First-principles data

Compound & Case & Theory & Remark & Unit-cell edge length a [Å] & Unit-cell dimension along the c axis [Å] \\
\hline
Al0.75Sc0.25N in the flat-layer P6_3/mmc-type hexagonal structure (planarity imposed), 8.33% of cation sites occupied by B & wz (0001) in-plane lattice, ε_∥ = +2%, 1 SQS, Al32Sc12B4N48 & r²SCAN+rVV10 & not checked against measurements & 3.270 & 4.451 \\